Simulation summary

amorphous InGaZnO4 (cooled at 3 K/ps), O atom (bonded to 2 Ga and 1 Zn; 3.16 Å from the defect) at an O vacancy (charge 0; the missing O was bonded to 2 Ga and 1 Zn; nearest metals Zn at 1.4 Å, Ga at 1.6 Å, Ga at 2.6 Å, Ga at 3.2 Å and Zn at 3.5 Å) / HSE06 on r2SCAN geometries (remark: such values missed their lab check; a learned potential made the glass) / quadrupole coupling C_Q of ¹⁷O 5.10 MHz
indium(III) nitride (InN) (space group P63mc), Ga solute atom at an In lattice site near the I1 SF on (0001), charge 0 / HSE06 on r2SCAN geometries (remark: not checked against measurements) / segregation energy (on the site nearest the fault plane, negative if bound) 0.020 eV / segregation energy (on the lowest site near the fault, negative if bound) 0.000 eV